Calculated properties

formula & symmetry & case & theory & remark & result \\
\hline
Rb2Ag4S3 & C2/m & interstitial Ag & HSE06 & further charges may be stable & (+/0) level relative to the valence band maximum 0.92 eV; (+/0) level's depth below the conduction band minimum 0.02 eV \\
L12 FePt3 & - & isolated Sn solute atom & r2SCAN & it replaces Fe; with a chemical potential of -0.96 eV for the replaced atom & ΔH_sol (elemental solute reference) -1.08 eV \\
Ba3AlO4F & Pnma & (100) surface, ending in O over Ba, from the bulk band edges & r2SCAN & - & ionisation energy 4.75 eV \\
ScPu2Br6 & C2/m & - & HSE06 & - & calculated monolayer band gap 0.85 eV \\